DFT results

Within PBE+D3(BJ), an isolated sheet of 3R-molybdenum disulphide (R3m) (number of layers: 3) is found to have a hole mass (harmonic mean over directions) of 0.750 m_e.